With HSE06 at r2SCAN's lattice, we obtain for the C_O–W_Hf pair in HfZrO4 (space group Pc, monoclinic) (polar orthorhombic phase, alternating Hf and Zr (001) planes, -1 charge state, 3-fold coordinated O site, C1 symmetry) a bond length C-W (at the defect) of 1.785 Å.

With r2SCAN+rVV10, we obtain for a C atom (in C6O5W; bonded to W, and to N of the surface) of reacted W(CO)6 (split into C6O5W (on Al and N) and O (on Al)) on pristine AlN(10-10) (adsorbed at a surface density of 1.08 × 10¹⁴ per cm²) (remark: other products may be lower) a bond length C-W of 2.11 Å, a bond length C-N (to the surface) of 1.18 Å and a height above the adsorbate-free surface's top heavy atom of 2.3 Å.